Computed values

Calculations on B2H6 bound to hydroxylated monoclinic ZrO2(-111), areal density of bridging OH 4.5/nm² (coverage 0.75 per nm², reacted: 1 of its B on 1 O, 1 of its H on 1 Zr, 1 of its B on 1 Zr, rearranged, and in the adsorbate 1 B-H bond opened, and in the surface 1 Zr-O bond opened and 1 Zr-O bond formed) with RPBE-D3//r2SCAN+rVV10 (remark: not checked against measurements; other products may be lower) yield a reactive adsorption energy from the gas (negative if exothermic) of -0.88 eV.
With PBEsol, we obtain for the band of the symmetric C-H stretch of CH2 bonded to two C (mixed with the symmetric C-H stretch of CH3 bonded to O; one mode per cell) at the reacting site after the step O-H* + Si(nPr)(OMe)3 → O-Si(nPr)(OMe)2* + MeOH on amorphous SiO2 surface with 4.1 OH groups per nm² (1.5 nm² supercell) (remark: not checked against measurements; one small patch, and a learned potential made the glass; the product may have lower forms) an infrared intensity (per cell, field normal to the surface) of 6.7 km/mol.
With DD-PBE0, we obtain for H_i in a melt-quenched a-InGaZnO4 model, dT/dt = -3 K/ps during the quench (average over samples, Fermi energy at the conduction band bottom, with respect to ½H2) (remark: a learned potential made the glass; not checked against measurements) a formation energy at the most stable site (charge +1) of -0.57 eV and a formation energy at the most stable site (charge -1, counting only the hydride at -1) of 0.39 eV.
With RPBE on r2SCAN+rVV10 geometries, we obtain for a wurtzite Al0.67Sc0.33N(0001) capacitor with short-circuited Mo(110) electrodes (8 cation planes thick, ordered alloy with zigzag chains of the rarer cation, bcc Mo strained to fit the film, abrupt single-domain model, with 1 N added for each outermost cation at its top interface, polarized away from the top interface) (remark: not checked against measurements; an electrode reconstructed) an out-of-plane electric field in the film (negative if it opposes the polarization) of -4.4 MV/cm.
With transition-state theory on rev-vdW-DF2//r2SCAN+rVV10, we obtain for phenylphosphonic acid adsorbed on OH-terminated amorphous HfO2 (6.7 OH nm⁻²) (1.19 nm² surface unit cell) (remark: not checked against measurements; one patch of a glass that a learned potential made) a Arrhenius activation energy of molecular desorption (250 °C) of 1.82 eV, a log10 of the rate constant of molecular desorption in s⁻¹ (150 °C) of -1.6, a log10 of the rate constant of molecular desorption in s⁻¹ (250 °C) of 2.6, a log10 of the rate constant of molecular desorption in s⁻¹ (350 °C) of 5.4 and a log10 of the rate constant of molecular desorption in s⁻¹ (450 °C) of 7.4.
Calculations on dicarbonyl(methylcyclopentadienyl)(nitrosyl)molybdenum adsorbed on a full inhibitor layer of bis(dimethylamino)dimethylsilane (bound by SiMe2(NMe2)2 → SiC4H12N* + C2H6N*; 1.1 per nm²), less one molecule per cell, on bare TiN(100) slab (surface cell area 1.78 nm², p = 10 Pa) with transition-state theory on rev-vdW-DF2//r2SCAN+rVV10 (remark: not checked against measurements; its electronic state is in doubt; with estimated vibrations) yield a log10 of the equilibrium fractional coverage by the intact molecule, ignoring reactions (250 °C) of 0.0.
Calculations on splitting of chemisorbed CH4 into adsorbed CH3 and a hydrogen adatom on Al-terminated Al3Ti(110) with harmonic transition-state theory on rev-vdW-DF2 (remark: this method missed its lab check on barriers) yield a log10 of the forward rate constant in s⁻¹ (200 °C) of -5.2, a log10 of the forward rate constant in s⁻¹ (300 °C) of -2.4, a log10 of the forward rate constant in s⁻¹ (400 °C) of -0.4, a log10 of the backward rate constant in s⁻¹ (300 °C, per site at unit coverages) of 2.8 and a log10 of the reaction probability per collision from the gas (300 °C) of -14.0.
With ωB97X-D3(BJ), we obtain for the MoCl4 + CH3OH → Mo(CH3O)Cl3 + HCl TS (protolysis, gas phase) (along the triplet reaction coordinate) a magnitude of the imaginary frequency of 802 cm-1, a total Hirshfeld charge on the first reactant's atoms of -0.09 e and a net spin population on the first reactant's atoms of 1.95.
Calculations on AsH3 on the bare rhodium (111) surface (molecular adsorbate, areal density 1.01 nm⁻²) with vdW-DF2 (remark: the same calculation in r2SCAN+rVV10 missed its lab check; at best metastable, as a reacted form is lower in r2SCAN+rVV10) yield an adsorption energy (negative if bound) of -0.82 eV.
With harmonic transition-state theory on RPBE//rev-vdW-DF2, we obtain for the reaction SiH3N(CH3)2* → N(CH3)2* + SiH3* on Ni/Si-terminated NiSi(111) precovered with 2.6 Si per nm² (1.16 nm² cell) (remark: may be too fast, as any rise to the separated fragments isn't counted) a log10 of the reaction probability per collision from the gas (300 °C) of -10.3.
With rev-vdW-DF2, we obtain for gaseous Ti(C8H14NO2)2(OiPr)2 (C8H14NO2 has SMILES CCN(CC)C(=O)C=C(C)[O-]) (from the crystal with space group P21/c, 4 formula units per primitive cell, hypothetical packing copied from the Zr analogue) a dipole moment of 8.46 D and a mean Ti-O bond length of 1.974 Å.
With LAK on r2SCAN geometries, we obtain for an In atom (bonded to 5 O; to 6 O without the defect; 3.71 Å from the defect) at an O vacancy (charge +2; the missing O was bonded to 2 In and 2 Zn; nearest metals In at 2.0 Å, Zn at 2.4 Å, In at 2.7 Å, Zn at 2.8 Å and In at 3.4 Å) in amorphous phase of In-Ga-Zn-O with 4:1:1 cation stoichiometry (remark: such values missed their lab check, which had only other elements; a learned potential made the glass; includes a lasting rearrangement of the glass; the sign means little, as η is near 1) a quadrupole coupling C_Q of ¹¹⁵In of -100 MHz.
With transition-state theory on r2SCAN+rVV10, we obtain for a single Cu adatom on a 3% biaxially compressed Cu(100) surface (remark: not checked against measurements) a rate per path of hopping in the easiest direction (25 °C) of 2600 s⁻¹, a rate per path of hopping in the easiest direction (100 °C) of 180000 s⁻¹, a rate per path of hopping in the easiest direction (250 °C) of 2.2e+07 s⁻¹ and a rate per path of hopping in the easiest direction (400 °C) of 3.1e+08 s⁻¹.
With ωB97M-V/SMD//B3LYP-D4, we obtain for the first transition state in the aqueous cleavage of the Si-Ge bond of SiHF2-GeH3 (a cluster model of SiGe) by HF2⁻ (3 further explicit waters, etchant at 1 mol/L, associative path; at this point: Si-F forms) a Si-Ge Wiberg bond order (bond to the leaving group) of 0.94, an intrinsic atomic orbital charge on the central Si of 1.35 e, an intrinsic atomic orbital charge on the leaving Ge of 0.18 e and a Si-F Wiberg bond order (forming bond) of 0.14.
With ωB97M-V/SMD//B3LYP-D4, we obtain for the intermediate in the aqueous oxidation of the Si-Si bond of SiH(GeH3)(SiH3)-SiH3 (a cluster model of SiGe) by HO2⁻ (3 further explicit waters, etchant at 1 mol/L, multistep oxidation; at this point: with the bond whole) a Si-Si Wiberg bond order (bond to the leaving group) of 0.91, an intrinsic atomic orbital charge on the central Si of 0.01 e and an intrinsic atomic orbital charge on the leaving Si of 0.55 e.
Calculations on a slab model of the orthorhombic Pbcn Hf0.5Zr0.5O2 (101) surface (free-standing, 8 cation layers) (Miller indices referred to a 4.9 × 5.7 × 5.2 Å cell, alternating Hf and Zr planes, clean surface) with r2SCAN+rVV10 (remark: not checked against measurements; it may have no barrier to the lower form; only metastable; the k-mesh can miss a band edge) yield an ionisation energy (face with the higher vacuum level) of 6.82 eV, an ionisation energy (face with the lower vacuum level) of 5.90 eV, an electron affinity (face with the higher vacuum level) of 3.13 eV, an electron affinity (face with the lower vacuum level) of 2.21 eV and a calculated band gap (counting any surface states) of 3.69 eV.
With a collision-limit estimate on ωB97M-V//PBE0-D3(BJ), we obtain for the gas-phase reaction MgBr2 → MgBr + Br (remark: not checked against measurements) a log10 of an upper bound on the high-pressure rate constant in s⁻¹ (200 °C) of -27.2, a log10 of an upper bound on the high-pressure rate constant in s⁻¹ (300 °C) of -19.6 and a log10 of an upper bound on the high-pressure rate constant in s⁻¹ (400 °C) of -14.2.
Calculations on w-Ga0.75Sc0.25N:Y with Y at 16.7% of cation sites (stress-free, single Ga28Sc12Y8N48 special quasirandom structure, collective polarization reversal through the hexagonal-BN-like intermediate) with LDA (remark: not checked against measurements) yield a switching barrier of 143.6 meV per formula unit and an energy of the reversed state relative to the start, with the dopants left in place of -3.3 meV per formula unit.
Calculations on a two-atom system of uncharged Ni and Se in free space (head-on impact, CM-frame energies, lowest electronic state obtained) with scalar-relativistic ωB97M-V (remark: not checked against measurements) yield a distance of closest approach (at 1000 eV) of 0.569 Å and a distance of closest approach (at 3000 eV) of 0.396 Å.
Calculations on MoO2Cl2_ads + BH2_ads → MoO2Cl_ads + BH2Cl_ads over Mo(111) with harmonic transition-state theory on rev-vdW-DF2 (remark: this method missed its lab check on barriers; the saddle has no imaginary mode on a rigid slab; the barrier may be too low, as DFT didn't follow the whole path; the saddle is mainly another motion than the bond's breaking) yield a log10 of the forward rate constant in s⁻¹ (200 °C, per site at unit coverages) of -3.6, a log10 of the forward rate constant in s⁻¹ (300 °C, per site at unit coverages) of -0.6, a log10 of the forward rate constant in s⁻¹ (400 °C, per site at unit coverages) of 1.5 and a log10 of the backward rate constant in s⁻¹ (300 °C, per site at unit coverages) of 3.7.
Calculations on an Al monovacancy (VAl) in AuAl in P21/m, no. 11 (unit cell angle β = 92°) with RPBE + transition-state theory with r2SCAN vibrations (remark: the same calculation in r2SCAN missed its lab check on diffusion in compounds; the path runs obliquely to this direction) yield a log10 of the defect's own diffusion coefficient in cm²/s at 300 °C (across (001)) of -8.2.
Calculations on a surface Al atom (bonded to 4 O, and to O of the adsorbate; 2.4 Å below the adsorbate-free surface's top heavy atom) beside reacted CO2 (turned into CHO3 (with OH from the slab, on Al)) on amorphous Al2O3 with a surface OH density of 7.2 nm⁻² (θ = 0.90 nm⁻²) with r2SCAN ΔSCF on r2SCAN+rVV10 geometries (remark: one small patch, and a learned potential made the glass; the surface is metastable, as it has a lower form; other products may be lower) yield a core-level Al 2p3/2 binding-energy shift (relative to the substrate's own line) of 1.10 eV, an initial-state part of the Al 2p3/2 shift (relative to the substrate's own line) of 0.90 eV and a final-state (screening) part of the Al 2p3/2 shift (relative to the substrate's own line) of 0.20 eV.
Calculations on gaseous TiF2(NMe2)2 (name: bis(dimethylamido)difluorotitanium) with B2GP-PLYP-D3(BJ)//ωB97X-D3(BJ) (remark: not checked against measurements; spin-contaminated) yield an adiabatic ionization energy of 7.95 eV.
With PBEsol ΔSCF on r2SCAN+rVV10 geometries, we obtain for an F atom (in F4Mo; bonded to Mo, and to Si of the surface) of reacted MoF6 (split into F4Mo (on Co and Si) and 2 × F (on Si)) on clean CoSi2(111) surface with Si–Co–Si trilayer termination (θ = 0.91 nm⁻²) (remark: not checked against measurements; other products may be lower) a core-level F 1s binding-energy shift (relative to F bonded to Mo in gaseous MoF6, after adding the adsorbate-free surface's work function) of -2.27 eV.